r2SCAN gives TlCuNiO2 (No. 62) a magnetic moment of 0.40 μB per atom.